| Formula | Symmetry | System | Theory | Remark | E_vac − E_VBM [eV] |
|---|---|---|---|---|---|
| vlodavetsite (Ca2Al(SO4)2ClF2·4H2O) | - | (001) surface, 4 O termination above Ca, from the bulk band edges | HSE06 hybrid DFT | - | 7.84 |
| ZnIn2SnSb4 | I-42m | (110) surface, ending in Sb over 2 In, from the bulk band edges | HSE06 hybrid DFT | - | 4.74 |
| LiDyP4O12 (lithium dysprosium tetraphosphate) | C2/c | (110) surface, half a layer of P2O4 termination above O, from the bulk band edges | HSE06 hybrid DFT | 4f levels left out | 9.50 |
| Sr2NdCu2NbO8 | I4/mcm | (116) surface, half a layer of O termination above 2 O, from the bulk band edges | r2SCAN meta-GGA | 4f levels left out | 5.40 |
| Ba3V2Se8 | R-3m | (01-15) surface, 3 Se termination above Se, from the bulk band edges | r2SCAN+rVV10 | - | 5.38 |
| Mg6SnO8 | Fm-3m | (100) surface, ending in O over Mg4O2, from the bulk band edges | r2SCAN meta-GGA | - | 5.87 |
| Zn4Ta2O9 | P-3c1 | (0001) surface, Zn termination above 3 O, from the bulk band edges | r2SCAN meta-GGA | - | 6.20 |
| C8H24F6N7NiP | P-1 | (010) surface, 2 H termination above H and C3H, from the bulk band edges | r2SCAN+rVV10 | - | 4.26 |
| C6H4AgN5 | P-1 | (122) surface, AgCN5H3 termination above C5H, from the bulk band edges | r2SCAN+rVV10 | - | 5.86 |
| Sr3Mn2O8 | R-3m | (01-12) surface, ending in O over Sr, O and Mn, from the bulk band edges | HSE06 hybrid DFT | - | 6.27 |
| NbS3-I | P-1 | (001) surface, ending in 2 S over 2 S and Nb, from the bulk band edges | r2SCAN+rVV10 | - | 5.02 |
| LaAsS3 | Pna21 | (100) surface, ending in S (out of AsS) over As (out of AsS), La, S, S, S, S, La, AsS, AsS and La, from the bulk band edges | HSE06 hybrid DFT | - | 5.22 |
| Ca2TiO4 | I4/mmm | (100) surface, Ca2TiO4 termination above Ca2TiO4, from the bulk band edges | r2SCAN meta-GGA | - | 5.06 |
| Sr2CuAgAs2 | P-6m2 | (0001) surface, ending in half a plane of Sr over AgAs, from the bulk band edges | HSE06 hybrid DFT | The ionisation energy lies outside the usual range, so it may be wrong | 1.38 |
| Na2Al2Si3O10·2H2O | Fdd2 | (100) surface, ending in half a plane of O over SiOH, half a plane of O and O, from the bulk band edges | HSE06 hybrid DFT | - | 8.24 |
| V2O3 (vanadium sesquioxide) | Iba2 | (011) surface, VO2 termination above V2O2, from the bulk band edges | r2SCAN+U | - | 4.31 |